First-principles data

formula  space group  case  theory  mass-weighted displacement ΔQ between the charge states (0/-1) [amu^½ Å]  largest displacement of an atom between the charge states (0/-1) [Å]
monoclinic HfO2  P2_1/c, No. 14  Ti_Hf, spin-polarized, total moment 0 μB at charge state 0 and 1 μB at charge state -1  HISS  1.58  0.13